Simulation summary

transition-state theory on HSE06-D3(BJ)//r2SCAN+rVV10 gives the reaction O-H* + Mo(NMe2)4 → O-Mo(NMe2)3* + HNMe2 (Mo(NMe2)4 = tetrakis(dimethylamido)molybdenum) on amorphous HfO2 surface with an OH density of 6.7 nm⁻² (surface cell area 1.19 nm², p = 10 Pa) (remark: r2SCAN+rVV10 missed its lab check on sticking probabilities; a spin crossing wasn't calculated; its electronic state is in doubt; one patch of a glass that a learned potential made; the path was followed in a higher electronic state) a log10 k_r (reverse reaction, k_r in s⁻¹) at 250 °C of 4.1 and a log10 of the reaction probability per surface collision at 250 °C of -0.1.